Simulation summary

1. orthorhombic Ni$_2$CrCl$_6$ (nickel chromium chloride) (Pnnm): r2SCAN+U+rVV10 maximal altermagnetic spin-splitting energy 0.17 eV, average altermagnetic spin splitting 0.064 eV, energy of the lowest non-altermagnetic order relative to the lowest altermagnetic order 11.6 meV per magnetic atom